Calculated properties

At the r2SCAN shifted to the HSE06 gap level, Na2UTiS4 [P2/m] shows a theoretical absorption threshold measured from the band-gap energy of 0.09 eV, a direct absorption onset at α = 10 μm⁻¹ of 1.36 eV, a direct-transition absorption coefficient α(589 nm) of 31 per μm and an ideal solar cell efficiency for a 0.5 μm thick absorber with direct absorption only of 30.0 %.

According to r2SCAN, BaPd3In2 [P6/mmm] has a real part of the dielectric function at 633 nm of -6.5 and an ε2 at 633 nm of 11.

According to r2SCAN, CaLa3Pt3 [R-3] has an intraband plasma frequency of 1.93 eV, a root-mean-square Fermi velocity of 2.49 ×10⁵ m/s, an interconnect figure of merit ρλ of 36.2 ×10⁻¹⁶ Ω m², a lowest plasma frequency ωp of 1.88 eV, a largest principal plasma frequency of 2.04 eV and a resistivity–mean free path product along the best axis of 34.0 ×10⁻¹⁶ Ω m².

According to r2SCAN+rVV10, Cs6AlS4 [P63mc] has an interstitial electron count per f.u. of 0.30.